Ag3Zn2F8 (space group C2/m, no. 12) by r2SCAN => formation energy -1.77 eV per atom